Computed values

When Pb3S2Se (space group I4/mmm) (at 1 GPa) is calculated with GGA-PBEsol, the lowest optical phonon frequency at Γ (imaginary shown as negative) is 31.49 cm⁻¹.
When TlSrBr3 (space group R3c) is calculated with LDA, the formation energy per atom is -1.81 eV per atom.
We ran r²SCAN on CaOsPtSi2 (space group I-4m2) and found that its lowest optical phonon frequency at Γ (imaginary shown as negative) is 123.4 cm⁻¹.
When Ta2Nb2AsSb3 (space group Pmm2) is calculated with GGA-PBEsol, the lowest optical phonon frequency at Γ (imaginary shown as negative) is 51.06 cm⁻¹.
When Rb2K2BeAsP (space group R3m) is calculated with r²SCAN, the cell volume per atom is 35.5 Å³ per atom.
We ran AM05 on V2Ru3 (space group I4/mmm) and found that its mean density of states in a window of roughly ±0.2 eV centred on EF is 0.913 states/eV per atom.
When Ta5V (space group P4/mmm) (+1.5% uniaxial strain along [110]) is calculated with GGA-PBEsol, the cell volume per atom is 17.0 Å³ per atom.
We ran GGA-PBEsol on Rh4Ni (space group I4/m) (at 2.5 GPa) and found that its cell volume per atom is 12.8 Å³ per atom.